* rhombohedral RuCu$_3$O$_6$ (R$\bar{3}$, No. 148), iridium-for-ruthenium substitution (site 1 of 2), 1 of 4 replaced: DFT (r2SCAN) (remark: doubtful) lattice constant a 8.745 Å, lattice constant c 9.116 Å, mean distance from the doped site to its 6 nearest neighbours 1.950 Å, change in volume per atom -0.003 %